First-principles data

a vacant oxygen site near the boundary between (11-20)-oriented ZnO and its amorphous Al2O3 overlayer (5.3 Å from interface 2 in a-Al2O3, coordinated by 3 Al) was studied in HSE06 (remark: one site in one model; shallow levels aren't counted; a nearby site is lower; a lower state of another sort isn't counted; a lower structure may be missing), where its stable charge state q for EF anywhere in the ZnO band gap equals 2 e.